Simulation summary

We ran r²SCAN on HSE06 geometries on a Co-for-Ti substitution in rutile titanium dioxide (charge +1, spin 1, about C1 symmetry, nucleus: Co with 6 O at 1.81 to 1.92 Å, part of the defect, 1.81 Å from the atom with the most spin) (remark: transition-metal guests' couplings missed their lab check; this charge is never the stable one; the orbital term is left out, and may be large; in a test radical the isotropic part was over 25% off the all-electron value) and found that its isotropic hyperfine coupling constant of ⁵⁹Co is -74.9 MHz and its axial hyperfine interaction constant b for Co-59 (A∥ = a + 2b) is -38.2 MHz.